Computed values

Task: estimate the r2SCAN on HSE06 geometries result for the complex formed by a P atom occupying a Si lattice site and a Si-site vacancy in β-silicon carbide (3C polytype, charge -1, spin 1, about Cs symmetry, nucleus: Si with 4 C at 1.82 to 1.91 Å, 1.82 Å from the atom with the most spin, mean of 2 alike) (remark: the isotropic part lacks core polarization).
Answer: isotropic ²⁹Si hyperfine coupling a 12.8 MHz and axial ²⁹Si hyperfine coupling b (A∥ = a + 2b) 0.11 MHz